Calculations on Mn₆Co₄Al₅ [I4/mmm] with r2SCAN yield a ρ_calc of 6.23 g/cm^3, an atomization energy per atom of 4.06 eV per atom and a density of states at the Fermi energy of 0.332 per eV per atom.

With r2SCAN, we obtain for full-Heusler Ni₂MnSn a ρ_calc of 8.86 g/cm^3, a decomposition energy (negative if stable) of 10 meV atom⁻¹, an atomization energy per atom of 4.19 eV per atom and a density of states at the Fermi energy of 0.50 per eV per atom.

Calculations on CrO [P4/mmm] with r2SCAN yield a ρ_calc of 4.63 g/cm^3, a decomposition energy (negative if stable) of 270 meV atom⁻¹ and an atomization energy per atom of 4.91 eV per atom.

Calculations on Mn₂Co₁₃Be₃Si₂ [I4/mmm] with PBE yield a ρ_calc of 7.58 g/cm^3, a decomposition energy (negative if stable) of 58 meV atom⁻¹, an atomization energy per atom of 4.88 eV per atom and a density of states at the Fermi energy of 0.66 per eV per atom.

Experiment gives SrFe2As2 (ThCr2Si2 type, I4/mmm) a density of 6.098 g/cm³ (single crystal, 250 K, single-crystal x-ray diffraction). With r2SCAN, we obtain for SrFe₂As₂ [P2/c] a ρ_calc of 5.49 g/cm^3, a decomposition energy (negative if stable) of 82 meV atom⁻¹, an atomization energy per atom of 3.93 eV per atom and a density of states at the Fermi energy of 0.18 per eV per atom.

With r2SCAN, we obtain for BaLaFe₂O₆ [Fm3̄m] a ρ_calc of 6.67 g/cm^3, a decomposition energy (negative if stable) of 53 meV atom⁻¹, an atomization energy per atom of 5.71 eV per atom and a density of states at the Fermi energy of 0.15 per eV per atom.

With r2SCAN, we obtain for BaGdFe₂O₅ [P4/mmm] a ρ_calc of 6.99 g/cm^3, a decomposition energy (negative if stable) of 24 meV atom⁻¹ and an atomization energy per atom of 5.82 eV per atom.

Calculations on half-Heusler MnPdTe with r2SCAN yield a ρ_calc of 7.61 g/cm^3, a decomposition energy (negative if stable) of 50 meV atom⁻¹, an atomization energy per atom of 3.66 eV per atom and a density of states at the Fermi energy of 0.02 per eV per atom.

Calculations on ScNi₄B [P6/mmm] with r2SCAN yield a ρ_calc of 7.03 g/cm^3, a decomposition energy (negative if stable) of 18 meV atom⁻¹, an atomization energy per atom of 5.25 eV per atom and a density of states at the Fermi energy of 0.42 per eV per atom.

Measurements on LiF (Fm-3m) find a density of 2.639 g/cm³ (single crystal, 298 K) and a cohesive energy of 203.8 kcal/mol. With r2SCAN, we obtain for LiF [P6₃/mmc] a ρ_calc of 2.70 g/cm^3, a decomposition energy (negative if stable) of 23 meV atom⁻¹ and an atomization energy per atom of 4.38 eV per atom.

Calculations on Li3Co5Fe2Se10 [P-4m2] with r2SCAN yield a ρ_calc of 4.60 g/cm^3, a decomposition energy (negative if stable) of 56 meV atom⁻¹, an atomization energy per atom of 3.69 eV per atom and a density of states at the Fermi energy of 0.23 per eV per atom.

Calculations on NaLiFe₂O₄ [I4̄] with r2SCAN+U yield a ρ_calc of 3.47 g/cm^3 and a decomposition energy (negative if stable) of 46 meV atom⁻¹.